Within DFT-r2SCAN, NiB4O7 [Cmcm, orthorhombic] (remark: the magnetic order is undecided) is found to have a magnetization M of 0.00 μ_B/atom.